Within r2SCAN, Na₃BiO₃ (I4̄3m, No. 217) is found to have an E above hull of 0.0 meV/atom, a cohesion energy of 3.57 eV per atom, a density of 4.88 g/cm3 and an energy of formation including the spin-orbit interaction of -1.517 eV per atom.